DFT results

| Compound | Space group | Case | Method | Remark | Result |
|---|---|---|---|---|---|
| AgCa2O6Ru | R3 | neutral point defect V_Ru, relative to the pure elements, supercell of 40 atoms | MS1 | doubtful: it includes the strain energy of another functional's geometry | E_f 6.33 eV |
| CuZn6Zr2 | P-3m1 | (0001) slab, 11.0 Å thin film | DFT (r2SCAN) | - | E_vac − E_F 4.50 eV |